Simulation summary

HSE06 predicts that the rhodium molybdenum oxide Rh2MoO6 (P-31m, #162) has a theoretical smallest valence-to-conduction band separation at the same k-point of 0.89 eV, a theoretical band-gap energy (incl. SOC) of 0.73 eV and a theoretical smallest direct gap including spin–orbit coupling (SOC) of 0.76 eV.

r²SCAN predicts that Sr2LaCu3O6 (P4/mmm) has a Pugh ratio (K/G) of 2.61, a longitudinal sound velocity vL of 5.47 km s⁻¹, a transverse acoustic velocity of 2.76 km s⁻¹, a Debye sound velocity vD of 3.09 km s⁻¹, a Debye temperature θD of 379 K and a κL,min of 1.0 W/(m K).

r²SCAN gives the indium arsenide In8As (I4/mmm, #139) an atomic volume of 25.9 Å^3/atom.

r²SCAN predicts that La2Cu3Al (P63/mmc) has a plasma energy of 3.57 eV, a square root of the mean-square Fermi velocity of 4.78 ×10⁵ m/s, a λ × ρ0 of 18.9 ×10⁻¹⁶ Ω m², a lowest Drude plasma frequency of 3.37 eV, a maximum plasma energy ħω_p of 3.67 eV and a figure of merit ρλ along the optimal transport axis of 17.9 ×10⁻¹⁶ Ω m².

r²SCAN+U gives LaNiNpO6 (P-31c) a 6d orbital population per Np atom (occupied states) of 1.7, an occupied Np 6d band center relative to the valence band maximum of -3.90 eV, a 5f orbital population per Np atom (occupied states) of 3.5, an occupied Np 5f band center relative to the valence band maximum of -2.32 eV, a 2p orbital population per O atom (occupied states) of 4.6 and an occupied O 2p band center relative to the valence band maximum of -2.50 eV.

r²SCAN predicts that the Ir-Zn compound IrZn15 (P-6m2, #187) has a density of states at the Fermi level of 0.21 per eV per atom.

r²SCAN+U gives NaUBrCl4 (C2/m, #12) an absolute difference between majority- and minority-spin VBM energies of 1.08 eV and a CBM offset between the two spin channels of 0.97 eV.

r²SCAN predicts that the Co-Pd compound CoPd2 (C2/m, #12) has a magnetic moment at the Co site of 2.26 Bohr magnetons.

r²SCAN+U gives LiCo(SO4)(OH) (P21/c) a total magnetic moment per atom of 0.00 Bohr magnetons per atom.

r²SCAN+U predicts that the lithium manganese rhodium oxide Li2Mn3RhO8 (C2/m, #12) has an E_f of -1.90 eV atom⁻¹.

r²SCAN+U+rVV10 predicts that FeCrO2Cl2 (Pmm2) has a principal EFG component Vzz at the Fe site of -3.05 ×10²¹ V/m², an EFG asymmetry parameter η at the Fe site of 0.53, a principal EFG component Vzz at the Cr site of -3.38 ×10²¹ V/m², an EFG asymmetry parameter η at the Cr site of 0.16, a Cr NQCC (absolute value) of 12.3 MHz and a highest zero-field quadrupole resonance frequency of the Cr nuclei of 6.16 MHz.

r²SCAN predicts that the Sc-Ta-Rh compound Sc3TaRh4 (P4/mmm, #123) has a L* value of 72, an a* of 6, a CIE 1976 b* coordinate of 11 and a chroma (C*ab) of 13.

r²SCAN shifted to the HSE06 gap with spin–orbit coupling predicts that Sr3BiP (P21/c) has a refractive index at 7° from [001] at a wavelength of 589 nm of 3.05, a refractive index nb at 589 nm of 3.27 and a n(589 nm) nearly ⊥ bc of 3.54.

r²SCAN predicts that the iron vanadium selenide Fe2VSe4 (Cm, #8) has a 3d orbital population per Fe atom (occupied states) of 6.3, an occupied Fe 3d band center relative to the valence band maximum of -4.07 eV, a 3d orbital population per V atom (occupied states) of 3.8, an occupied V 3d band center relative to the valence band maximum of -1.86 eV, a 4p orbital population per Se atom (occupied states) of 4.7 and an occupied Se 4p band center relative to the valence band maximum of -3.44 eV.

r²SCAN+rVV10 gives YInGeS4 (P21, #4) an elastic constant C46 of 1.1 GPa.

r²SCAN with spin–orbit coupling predicts that BaZrSeS2 (P4/mmm, #123) has a k-linear conduction-band spin-splitting coefficient of 0.00 eV Å.